Calculations on Cs2MnPdCl6 (P4/mmm) with r2SCAN+U+rVV10 yield a density of 4.17 g/cm³, an energy above competing phases of 15 meV/atom and a states at Fermi level of 0.08 per eV per atom. Calculations on VSeS (P63mc) with HSE06 yield a calculated least direct gap of 0.92 eV. With r2SCAN, we obtain for UAu2Al2 (C2/m) a largest atomic moment of 2.52 μB, a magnetisation of 0.32 T and a size of the spin polarisation at Fermi level of 24 %. With r2SCAN, we obtain for TiFeH (Pmma) (ISPIN = 1) a bulk modulus of 199 GPa. Calculations on Cs2LiSbS4 (I-42m) with r2SCAN+rVV10 yield a density of 3.66 g/cm³ and a cohesive energy of 3.32 eV/atom. With r2SCAN+U, we obtain for Ca2FeO4 (Pnma) a volume of 14.5 Å³ per atom. Calculations on MgNi8 (P4/mmm) with r2SCAN yield an energy of formation of -0.01 eV per atom. Calculations on SrReO3 (Imma) with BEEF-vdW yield a net moment of 0.00 μB per atom. With PBE, we obtain for Mn3NiC (P-4m2) a density of 7.01 g/cm³, an energy above competing phases of 148 meV/atom, a cohesive energy of 4.82 eV/atom and a states at Fermi level of 0.62 per eV per atom. Calculations on YCoAl (Cmcm) (ISPIN = 1) with r2SCAN yield an energy of formation of -0.28 eV per atom. With r2SCAN, we obtain for Nb2FeB2 (P4/mbm) a net moment of 0.00 μB per atom. With PBE, we obtain for Li2SnF6 (P-31m) a density of 4.01 g/cm³, an energy above competing phases of -111 meV/atom and a cohesive energy of 4.21 eV/atom. With r2SCAN, we obtain for ZnFe4N5 (I-4) a density of 5.47 g/cm³, an energy above competing phases of 43 meV/atom, a cohesive energy of 4.49 eV/atom and a states at Fermi level of 0.34 per eV per atom. With r2SCAN, we obtain for KAgS (P4/nmm) a volume of 23.6 Å³ per atom. Calculations on FeBrF2 (P4/nmm) with r2SCAN with spin-orbit coupling, self-consistent yield a self-consistent anisotropy constant K in r2SCAN of -5.61 MJ/m³ and a self-consistent anisotropy energy per magnetic atom in r2SCAN of -2.690 meV. Calculations on S4O5F8 (P1) with r2SCAN+D4 yield a density of 2.35 g/cm³. Calculations on KAlS2 (C2) (ISPIN = 1) with PBE yield an energy of formation of -1.23 eV per atom. Calculations on KTaV2O8 (P-3m1) (no spin) with r2SCAN yield a volume of 16.3 Å³ per atom. With r2SCAN+rVV10, we obtain for LiAg2TaTe4 (I222) a calculated band gap of a free layer of 0.87 eV. Calculations on Ru2TaIn (Fm-3m) with r2SCAN yield a net moment of 0.00 μB per atom. With HSE06, we obtain for CuMnO3 (P-1) a calculated band gap of 2.45 eV. With HSE06, we obtain for Na2PtH6 (Fm-3m) a calculated band gap of 4.61 eV. With r2SCAN+rVV10, we obtain for cesium lead chloride (Cmcm) an energy of formation of -1.82 eV per atom. Calculations on LuIr2B2 (P6222) with r2SCAN yield a net moment of 0.00 μB per atom.